Computed values

## Au<sub>2</sub>ZnGa<sub>2</sub> (20-21) in P6<sub>3</sub>/mmc
r2SCAN meta-GGA results
workfunction: 4.26 eV

## B2 MgAu
r2SCAN meta-GGA results
ρ: 10.50 g/cc
decomposition energy ΔE<sub>d</sub> (compound minus competing phases): -52 meV atom⁻¹
cohesive energy E<sub>c</sub>: 3.18 eV/atom
N(E<sub>F</sub>): 0.27 per eV per atom

## wurtz-stannite Li<sub>2</sub>CdSiS<sub>4</sub>
HSE06 hybrid DFT results
theoretical E<sub>gap</sub>: 3.87 eV
experimental value: band gap = 3.76 eV (orthorhombic)

## Ti<sub>2</sub>Mn<sub>4</sub>Al<sub>3</sub> in I4/mmm
r2SCAN with spin-orbit coupling in second variation results
r2SCAN orbital moment on the atom with the largest magnetic moment: 0.003 μ_B